Relaxed structures from a DFT study of Al on Zn's site at the threading mixed (a+c) dislocation in ZnO (P63mc)

They can include metastable forms and reference structures, such as a clean host or a free molecule. Learned potentials proposed many of the starting structures, and made any amorphous part.

The defect in the dipole's cell (AlO336Zn335, charge +1), relaxed in r2SCAN:
672
Lattice="19.4025 -19.5811 2.2742 19.1206 19.5811 -3.3933 0 0 10.4225" pbc="T T T"
O 21.897 9.297 -1.962
O 17.09 12.114 -2.011
O 23.553 12.124 -1.994
O 20.342 12.106 -1.931
O 15.583 15.008 -1.947
Zn 28.368 7.47 -1.765
O 18.884 14.919 -1.822
O 22.129 14.927 -1.822
Zn 13.812 10.289 -1.661
Zn 26.735 10.244 -1.615
O 17.641 17.724 -1.599
O 20.862 17.714 -1.607
Zn 15.455 13.077 -1.46
Zn 25.159 7.483 -1.42
Zn 17.018 10.213 -1.428
Zn 23.517 10.259 -1.39
Zn 25.185 13.056 -1.41
Zn 26.884 4.741 -1.338
Zn 18.693 7.417 -1.313
Zn 21.952 7.455 -1.279
Zn 20.278 10.227 -1.332
Zn 18.711 13.015 -1.301
Zn 21.96 13.038 -1.287
Zn 17.247 15.819 -1.176
Zn 20.519 4.662 -1.103
Zn 23.74 4.679 -1.133
Zn 20.515 15.821 -1.128
Zn 35.755 0.888 -0.952
Zn 28.896 2.087 -0.99
Zn 32.58 1.218 -0.884
Zn 25.765 1.915 -0.875
Zn 19.27 18.613 -0.888
Zn 19.364 1.898 -0.824
Zn 22.567 1.898 -0.824
Zn 30.667 -0.54 -0.688
O 32.861 4.719 -0.691
Zn 21.328 -0.896 -0.487
Zn 24.526 -0.889 -0.502
Zn 27.693 -0.833 -0.474
O 8.451 1.942 -0.527
O 11.656 1.887 -0.544
Zn 34.583 3.747 -0.43
O 7.216 4.708 -0.296
Zn 26.581 -3.669 -0.161
Zn 13.014 0.559 -0.23
O 31.686 -4.389 -0.109
O 10.552 4.627 -0.135
O 9.027 7.482 -0.09
Zn 3.648 0.914 0.024
Zn 6.847 0.932 0.001
Zn 10.029 0.878 -0.014
O 29.889 4.745 0.042
Zn 17.03 -3.753 0.142
Zn 29.865 -3.541 0.059
O 10.692 10.327 0.056
Zn 28.381 -6.426 0.156
Zn 5.583 3.733 0.236
O 12.305 7.391 0.164
O 28.268 7.52 0.201
Zn 8.833 3.715 0.297
O 13.959 4.407 0.345
O 13.864 10.313 0.335
Zn 7.361 6.542 0.427
O 26.664 10.29 0.354
Zn 31.613 -6.325 0.475
Zn 12.127 3.572 0.505
Zn 31.585 3.973 0.486
O 15.471 7.365 0.482
O 25.122 7.483 0.549
O 15.498 13.119 0.531
O 12.341 -4.742 0.63
O 26.863 4.706 0.628
Zn 10.593 6.469 0.596
Zn 29.936 6.621 0.622
O 17.052 10.235 0.561
O 20.279 10.243 0.648
O 23.482 10.283 0.583
O 25.122 13.112 0.563
Zn 15.577 -6.592 0.68
O 33.809 -1.716 0.715
O 18.72 7.406 0.674
O 21.951 7.444 0.698
O 18.716 13.055 0.682
O 21.93 13.082 0.69
O 10.741 -7.507 0.796
O 17.255 4.549 0.772
O 23.753 4.643 0.842
Zn 12.228 9.281 0.793
Zn 28.333 9.378 0.814
O 17.258 15.883 0.814
Zn 33.321 -3.647 0.899
O 20.54 4.619 0.883
Zn 13.824 6.326 0.931
O 20.487 15.881 0.855
Zn 14.046 -3.946 1.035
O 35.75 0.991 1.033
O 29 1.973 0.963
Zn 13.794 12.199 0.967
O 32.569 1.359 1.057
O 25.823 1.854 1.11
Zn 26.773 6.602 1.098
Zn 15.396 9.265 1.07
Zn 25.122 9.354 1.13
O 19.222 18.682 1.092
O 7.592 -7.479 1.183
Zn 12.42 -6.602 1.215
O 9.296 -4.695 1.203
O 16.175 1.718 1.176
O 19.388 1.827 1.163
O 22.604 1.843 1.161
Zn 28.49 3.842 1.188
Zn 18.653 9.297 1.248
Zn 17.064 12.103 1.207
Zn 23.563 12.132 1.244
O 30.617 -0.529 1.256
Zn 15.585 3.623 1.35
Zn 17.075 6.471 1.251
Zn 23.579 6.539 1.329
Zn 21.907 9.325 1.272
Zn 20.333 12.102 1.299
Zn 15.56 14.948 1.257
Zn 10.818 -9.353 1.402
Zn 35.491 -0.936 1.432
Zn 20.345 6.522 1.375
Zn 18.872 14.884 1.4
Zn 22.118 14.906 1.41
O 6.197 -4.641 1.463
O 11.33 -1.953 1.504
O 14.927 -1.377 1.546
O 21.352 -0.964 1.498
O 24.561 -0.951 1.479
O 27.731 -0.904 1.5
Zn 25.367 3.741 1.498
O 34.513 3.874 1.526
O 8.163 -1.826 1.646
O 18.127 -1.026 1.554
Zn 32.494 -0.64 1.65
Zn 18.902 3.722 1.553
Zn 22.163 3.732 1.587
Zn 17.633 17.654 1.625
Zn 20.844 17.675 1.621
Zn 9.251 -6.579 1.697
O 4.957 -1.836 1.743
O 12.971 0.587 1.726
Zn 10.947 -3.842 1.754
O 23.36 -3.749 1.785
O 26.628 -3.737 1.832
Zn 27.476 1.023 1.837
Zn 34.243 1.962 1.849
O 20.137 -3.764 1.859
Zn 17.829 0.901 1.921
Zn 21.005 0.943 1.899
Zn 24.224 0.955 1.876
Zn 30.709 1.526 1.854
O 20.122 -14.898 2.037
O 23.347 -14.884 1.953
O 21.904 -6.548 2.03
O 25.15 -6.53 2.006
O 3.667 0.957 2.005
O 6.874 0.982 1.981
O 10.047 0.952 1.959
O 21.892 -12.119 2.109
O 25.143 -12.093 2.077
O 23.567 -9.324 2.095
O 26.833 -9.292 2.139
O 28.424 -6.461 2.146
O 16.968 -3.889 2.103
Zn 7.822 -3.716 2.079
O 29.954 -3.619 2.067
Zn 14.856 0.63 2.095
O 20.335 -9.349 2.205
O 18.689 -6.602 2.222
Zn 4.627 -3.725 2.223
Zn 22.966 -1.852 2.214
Zn 26.164 -1.84 2.219
Zn 29.406 -1.706 2.226
O 5.606 3.78 2.221
Zn 19.846 -18.701 2.348
O 16.96 -14.847 2.257
O 18.679 -12.105 2.286
Zn 19.769 -1.863 2.27
Zn 13.051 -1.457 2.325
Zn 9.826 -0.974 2.332
O 31.385 3.675 2.326
O 8.875 3.782 2.287
Zn 16.586 -1.978 2.365
Zn 6.584 -0.923 2.419
O 7.383 6.582 2.41
Zn 21.762 -15.881 2.543
O 17.103 -9.349 2.481
O 31.674 -6.316 2.48
Zn 21.77 -4.648 2.523
Zn 24.989 -4.627 2.499
Zn 3.359 -0.941 2.472
O 12.21 3.676 2.51
O 15.465 -12.106 2.626
O 15.487 -6.557 2.644
Zn 28.279 -4.543 2.627
Zn 33.067 4.655 2.609
O 10.635 6.507 2.584
O 29.853 6.535 2.591
Zn 18.577 -15.909 2.675
Zn 23.533 -13.057 2.673
Zn 25.201 -10.232 2.728
Zn 23.538 -7.442 2.672
Zn 26.78 -7.401 2.715
Zn 18.632 -4.702 2.701
Zn 11.732 1.741 2.674
Zn 2.074 1.85 2.734
Zn 5.28 1.882 2.697
Zn 8.49 1.874 2.704
Zn 20.319 -13.081 2.774
Zn 21.98 -10.268 2.768
Zn 28.436 -10.225 2.832
Zn 20.35 -7.476 2.789
O 12.271 9.288 2.79
O 28.26 9.319 2.782
O 13.912 -9.321 2.902
Zn 30.026 -7.354 2.92
O 13.848 -3.676 2.886
O 33.394 -3.564 2.907
Zn 7.235 4.677 2.929
O 13.879 6.326 2.936
Zn 17.147 -13.048 3.03
Zn 18.777 -10.263 2.96
O 13.849 12.199 2.969
O 12.305 -12.067 3.112
Zn 17.162 -7.482 3.084
Zn 31.583 -4.407 3.071
Zn 10.533 4.581 3.076
O 26.704 6.518 3.068
Zn 9.003 7.473 3.128
O 15.437 9.25 3.067
O 25.082 9.313 3.1
O 12.331 -6.515 3.183
Zn 15.505 -4.666 3.191
O 28.366 3.692 3.164
O 17.111 6.431 3.241
O 18.671 9.279 3.233
O 21.897 9.298 3.249
O 17.092 12.112 3.2
O 23.552 12.126 3.217
Zn 15.585 -10.263 3.309
Zn 30.033 4.724 3.277
O 23.542 6.479 3.304
Zn 10.649 10.326 3.27
O 20.342 12.106 3.28
O 15.587 15.005 3.261
O 10.732 -9.291 3.368
O 35.44 -0.869 3.41
O 15.65 3.546 3.357
O 20.343 6.476 3.356
Zn 12.24 7.376 3.372
O 18.885 14.918 3.389
O 22.129 14.928 3.389
Zn 13.977 -13.022 3.464
Zn 14.003 -7.475 3.549
O 18.914 3.655 3.544
O 25.302 3.654 3.473
Zn 13.844 4.402 3.525
Zn 28.359 7.495 3.453
O 32.411 -0.582 3.618
O 22.136 3.66 3.569
Zn 13.812 10.286 3.551
Zn 26.73 10.254 3.597
O 17.634 17.722 3.612
O 20.859 17.715 3.604
O 9.164 -6.506 3.665
O 10.806 -3.706 3.719
Zn 15.411 7.353 3.694
Zn 12.407 -10.223 3.77
O 27.418 0.937 3.841
O 30.633 1.384 3.827
O 34.219 2.082 3.832
Zn 25.155 7.488 3.792
Zn 17.019 10.212 3.783
Zn 23.514 10.261 3.821
Zn 15.457 13.074 3.751
Zn 25.183 13.06 3.801
Zn 12.512 -4.678 3.88
Zn 33.805 -1.869 3.912
O 17.793 0.831 3.899
O 20.969 0.868 3.881
O 24.174 0.873 3.862
Zn 26.888 4.747 3.867
Zn 18.694 7.417 3.898
Zn 21.951 7.456 3.933
Zn 20.278 10.227 3.88
Zn 18.712 13.014 3.91
Zn 21.959 13.04 3.924
Zn 10.839 -7.453 4.042
Zn 17.215 4.601 3.981
Zn 17.249 15.814 4.037
O 7.731 -3.635 4.052
O 14.778 0.577 4.056
Zn 20.52 4.663 4.109
Zn 23.741 4.683 4.078
Zn 20.515 15.821 4.083
O 4.568 -3.659 4.2
O 19.725 -1.934 4.249
O 22.932 -1.917 4.194
O 26.144 -1.907 4.201
O 29.355 -1.839 4.238
O 19.852 -18.645 4.331
O 16.592 -2.103 4.342
O 12.965 -1.323 4.29
O 9.733 -0.882 4.32
Zn 35.753 0.885 4.251
Zn 32.555 1.296 4.308
Zn 25.768 1.925 4.331
Zn 28.913 2.131 4.256
Zn 19.265 18.611 4.323
Zn 7.632 -7.457 4.427
Zn 9.329 -4.719 4.449
O 6.508 -0.847 4.4
Zn 16.158 1.851 4.385
Zn 19.366 1.899 4.388
Zn 22.571 1.899 4.388
O 21.769 -15.836 4.524
O 21.717 -4.689 4.499
O 24.97 -4.66 4.484
O 3.301 -0.875 4.453
Zn 30.649 -0.482 4.55
O 28.297 -4.581 4.627
O 32.938 4.787 4.555
O 18.561 -15.844 4.651
O 20.297 -13.044 4.748
O 23.534 -13.021 4.652
O 21.956 -10.25 4.743
O 25.206 -10.212 4.71
O 23.518 -7.448 4.65
O 26.797 -7.403 4.703
O 18.54 -4.759 4.669
Zn 6.194 -4.656 4.702
Zn 11.251 -2.073 4.744
Zn 21.331 -0.894 4.725
Zn 24.53 -0.889 4.71
Zn 27.696 -0.834 4.706
O 2.016 1.907 4.712
O 5.231 1.938 4.677
O 8.451 1.942 4.685
O 11.655 1.886 4.667
O 28.468 -10.206 4.822
O 20.292 -7.488 4.759
Zn 14.896 -1.3 4.776
Zn 18.111 -0.915 4.776
Zn 34.616 3.761 4.796
O 18.725 -10.253 4.929
O 30.081 -7.352 4.922
Zn 8.127 -1.876 4.876
O 7.217 4.709 4.916
O 17.093 -13.007 4.995
Zn 23.336 -3.686 5.012
Zn 4.931 -1.871 4.973
Zn 13.013 0.558 4.979
Zn 18.287 -17.743 5.105
O 17.072 -7.514 5.051
O 15.348 -4.772 5.146
O 31.69 -4.403 5.101
Zn 20.139 -3.683 5.091
Zn 26.579 -3.666 5.057
O 10.552 4.627 5.077
O 9.028 7.484 5.122
Zn 23.393 -14.915 5.186
Zn 25.133 -6.483 5.236
Zn 3.648 0.913 5.235
Zn 6.847 0.931 5.213
Zn 10.029 0.877 5.197
O 29.865 4.786 5.247
Zn 20.199 -14.933 5.277
Zn 21.934 -12.121 5.347
Zn 25.153 -12.096 5.307
O 15.505 -10.276 5.275
Zn 23.578 -9.298 5.33
Zn 21.913 -6.494 5.265
Zn 29.87 -3.558 5.26
O 10.693 10.332 5.268
O 13.884 -13.054 5.429
Zn 20.378 -9.321 5.447
Zn 26.815 -9.274 5.365
Zn 28.38 -6.428 5.369
Zn 17.032 -3.749 5.352
Zn 5.585 3.733 5.448
O 12.305 7.392 5.375
O 28.267 7.531 5.421
Zn 17.076 -14.894 5.497
Zn 18.759 -12.113 5.531
O 13.895 -7.521 5.514
Zn 18.732 -6.542 5.466
Zn 8.833 3.714 5.508
O 13.864 10.315 5.547
Zn 31.576 4.044 5.599
O 13.96 4.407 5.557
Zn 7.363 6.543 5.639
O 26.662 10.294 5.567
O 12.318 -10.271 5.735
Zn 17.18 -9.347 5.724
Zn 31.614 -6.334 5.688
Zn 12.127 3.572 5.717
O 15.472 7.365 5.693
O 15.5 13.117 5.741
O 12.346 -4.732 5.842
O 26.879 4.694 5.835
Zn 10.594 6.47 5.808
Zn 29.941 6.654 5.842
O 25.124 7.48 5.761
O 17.052 10.234 5.772
O 23.483 10.282 5.795
O 25.121 13.114 5.775
Zn 15.571 -12.131 5.868
Zn 15.579 -6.582 5.888
O 33.788 -1.722 5.921
O 18.721 7.405 5.885
O 21.953 7.443 5.91
O 20.279 10.243 5.86
O 18.716 13.055 5.893
O 21.93 13.081 5.902
O 10.742 -7.496 6.008
O 17.257 4.549 5.984
Zn 12.228 9.283 6.004
Zn 28.331 9.39 6.03
O 17.259 15.883 6.026
Zn 14.006 -9.356 6.149
Zn 33.322 -3.665 6.105
O 20.544 4.618 6.095
O 23.761 4.642 6.054
Zn 13.824 6.326 6.143
O 20.487 15.881 6.066
Zn 14.048 -3.926 6.25
O 35.726 0.978 6.237
Zn 13.793 12.202 6.178
O 32.47 1.382 6.328
O 25.856 1.861 6.318
O 29.155 1.982 6.279
Zn 26.775 6.595 6.304
Zn 15.395 9.266 6.281
Zn 25.122 9.352 6.341
O 19.224 18.682 6.302
Zn 12.42 -12.108 6.356
O 7.59 -7.471 6.393
Zn 12.422 -6.593 6.425
O 9.296 -4.691 6.414
O 16.177 1.717 6.388
O 19.394 1.826 6.375
O 22.618 1.844 6.373
Zn 28.515 3.862 6.415
Zn 17.064 12.101 6.419
O 30.58 -0.317 6.55
Zn 17.075 6.47 6.462
Zn 23.58 6.539 6.542
Zn 18.654 9.296 6.46
Zn 21.907 9.325 6.484
Zn 20.333 12.102 6.51
Zn 23.563 12.131 6.456
Zn 15.564 14.944 6.472
Zn 10.816 -9.343 6.61
Zn 35.483 -0.95 6.644
Zn 15.586 3.623 6.561
Zn 20.346 6.521 6.586
Zn 18.873 14.883 6.613
Zn 22.118 14.906 6.621
O 6.196 -4.637 6.674
O 11.329 -1.949 6.715
O 21.356 -0.962 6.709
O 24.571 -0.945 6.69
O 27.732 -0.891 6.678
Zn 25.377 3.745 6.712
O 14.925 -1.383 6.756
O 18.129 -1.026 6.765
Zn 32.471 -0.682 6.839
Zn 18.905 3.721 6.764
Zn 22.169 3.733 6.797
O 34.492 3.843 6.75
Zn 17.637 17.655 6.838
Zn 20.845 17.674 6.833
Zn 9.25 -6.574 6.908
O 8.162 -1.824 6.857
O 12.973 0.59 6.936
Zn 10.947 -3.838 6.965
O 23.366 -3.744 6.996
O 26.637 -3.723 7.048
O 4.955 -1.834 6.954
Zn 27.499 1.026 7.036
O 18.218 -17.678 7.083
O 20.142 -3.761 7.07
Zn 17.834 0.902 7.132
Zn 21.015 0.946 7.11
Zn 24.245 0.963 7.086
Al 30.765 1.554 7.063
Zn 34.226 1.932 7.05
O 20.13 -14.896 7.249
O 23.35 -14.883 7.165
O 21.909 -6.544 7.241
O 25.155 -6.524 7.217
O 3.663 0.958 7.217
O 6.873 0.983 7.192
O 10.047 0.954 7.171
O 21.896 -12.116 7.321
O 25.146 -12.09 7.289
O 23.571 -9.321 7.307
O 16.971 -3.887 7.314
Zn 7.821 -3.714 7.29
O 29.973 -3.568 7.262
Zn 14.858 0.63 7.306
O 20.341 -9.345 7.417
O 26.836 -9.284 7.351
O 18.695 -6.597 7.433
O 28.431 -6.441 7.359
Zn 4.626 -3.723 7.434
Zn 22.974 -1.846 7.424
Zn 26.177 -1.825 7.439
Zn 29.393 -1.664 7.419
O 31.291 3.502 7.406
O 5.603 3.781 7.433
O 16.98 -14.836 7.462
O 18.69 -12.099 7.498
Zn 19.772 -1.86 7.481
Zn 13.047 -1.447 7.537
Zn 9.824 -0.972 7.544
O 8.873 3.783 7.498
Zn 19.846 -18.701 7.56
Zn 16.587 -1.977 7.577
Zn 6.582 -0.921 7.63
O 7.382 6.582 7.622
O 17.115 -9.338 7.692
O 31.673 -6.306 7.693
Zn 21.775 -4.643 7.735
Zn 24.997 -4.619 7.71
Zn 3.357 -0.94 7.684
O 12.209 3.677 7.721
Zn 21.767 -15.882 7.756
O 15.487 -12.08 7.835
Zn 28.299 -4.517 7.836
Zn 32.996 4.566 7.792
O 10.635 6.508 7.796
O 29.862 6.479 7.809
Zn 18.586 -15.907 7.887
Zn 23.536 -13.056 7.884
Zn 25.205 -10.228 7.939
Zn 23.544 -7.438 7.884
Zn 26.788 -7.39 7.925
O 15.492 -6.555 7.854
Zn 18.636 -4.697 7.913
Zn 11.732 1.742 7.886
Zn 2.067 1.849 7.945
Zn 5.277 1.882 7.908
Zn 8.489 1.875 7.915
Zn 20.326 -13.079 7.987
Zn 21.985 -10.266 7.98
Zn 28.438 -10.223 8.044
Zn 20.355 -7.472 8.001
O 12.271 9.289 8.001
O 28.266 9.3 7.997
O 13.921 -9.313 8.116
Zn 30.027 -7.349 8.133
O 13.852 -3.676 8.105
O 33.402 -3.568 8.112
Zn 7.233 4.677 8.14
O 13.878 6.327 8.147
Zn 17.156 -13.04 8.241
Zn 18.784 -10.258 8.173
O 13.848 12.203 8.179
O 12.316 -12.054 8.325
Zn 17.169 -7.474 8.296
Zn 31.588 -4.396 8.286
Zn 10.532 4.582 8.287
O 26.704 6.507 8.273
Zn 9.002 7.474 8.339
O 15.437 9.251 8.278
O 25.084 9.309 8.311
O 12.332 -6.512 8.394
Zn 15.509 -4.666 8.401
O 28.358 3.683 8.374
O 18.671 9.279 8.445
Zn 15.598 -10.244 8.525
Zn 30.053 4.668 8.506
O 17.11 6.432 8.452
O 23.543 6.477 8.516
Zn 10.649 10.328 8.482
O 10.732 -9.286 8.578
O 35.444 -0.868 8.62
O 15.649 3.545 8.568
O 20.343 6.476 8.567
Zn 12.239 7.377 8.583
Zn 14.005 -12.967 8.701
O 25.3 3.646 8.685
Zn 13.844 4.402 8.736
Zn 14.006 -7.466 8.761
O 32.414 -0.625 8.796
O 18.913 3.654 8.754
O 22.133 3.659 8.779
O 9.163 -6.504 8.877
O 10.806 -3.704 8.929
O 30.626 1.338 8.855
Zn 15.411 7.354 8.905
Zn 12.41 -10.207 8.977
O 27.386 0.906 9.021
O 34.215 2.065 9.018
Zn 12.511 -4.676 9.09
Zn 33.826 -1.885 9.139
O 17.792 0.829 9.11
O 20.965 0.866 9.091
O 24.166 0.87 9.069
Zn 17.214 4.601 9.192
Zn 10.839 -7.448 9.253
O 7.731 -3.634 9.263
O 14.779 0.575 9.266
O 4.568 -3.659 9.412
O 22.929 -1.919 9.405
O 26.14 -1.906 9.419
O 29.315 -1.848 9.411
O 19.842 -18.645 9.543
O 19.723 -1.937 9.46
O 12.964 -1.321 9.501
O 9.733 -0.881 9.531
Zn 7.631 -7.453 9.639
O 16.59 -2.106 9.554
O 6.508 -0.846 9.612
Zn 16.157 1.85 9.596
O 21.761 -15.836 9.736
Zn 9.329 -4.716 9.661
O 21.715 -4.691 9.71
O 24.968 -4.662 9.694
O 3.301 -0.875 9.664
O 28.303 -4.58 9.836
O 18.544 -15.849 9.864
O 23.53 -13.021 9.863
O 25.204 -10.212 9.921
O 23.517 -7.449 9.862
O 26.797 -7.402 9.913
O 18.537 -4.765 9.881
Zn 6.194 -4.655 9.914
O 2.016 1.907 9.923
O 5.231 1.938 9.888
O 20.289 -13.047 9.962
O 21.952 -10.252 9.955
O 28.468 -10.205 10.033
O 20.289 -7.492 9.971
Zn 11.25 -2.072 9.956
Zn 14.893 -1.304 9.988
Zn 18.109 -0.918 9.987
O 18.718 -10.262 10.142
O 30.083 -7.35 10.133
Zn 8.126 -1.875 10.088
O 17.077 -13.023 10.207
Zn 23.335 -3.688 10.222
Zn 4.931 -1.87 10.185
Zn 18.271 -17.75 10.314
O 17.067 -7.528 10.264
Zn 20.136 -3.687 10.302
Zn 23.388 -14.915 10.397
Zn 25.132 -6.484 10.447
O 15.35 -4.784 10.357
Zn 20.187 -14.938 10.487
Zn 25.15 -12.096 10.518
O 15.493 -10.305 10.492
Zn 23.575 -9.3 10.541
Zn 21.91 -6.497 10.476
Zn 21.928 -12.123 10.558
Zn 26.814 -9.273 10.575
Zn 17.055 -14.908 10.716
O 13.856 -13.119 10.66
Zn 18.745 -12.123 10.741
Zn 20.371 -9.326 10.658
O 13.893 -7.532 10.726
Zn 18.727 -6.549 10.677
O 12.313 -10.291 10.943
Zn 17.169 -9.363 10.937
Zn 15.548 -12.165 11.085
Zn 14 -9.368 11.36
Zn 12.412 -12.124 11.572
O 18.218 -17.68 12.289
